First-principles data

Task: estimate the r²SCAN+rVV10//rev-vdW-DF2 result for adsorbed AlH(CH₃)₂ on IrAl(110) (mixed Al/Ir termination, Al precoverage 3.9 nm⁻²) (surface cell area 1.02 nm²) (remark: the same calculation in rev-vdW-DF2 missed its lab check on clean surfaces; it may split as it lands).
Answer: surface binding energy of the adsorbate, Eb (negative if bound) -2.05 eV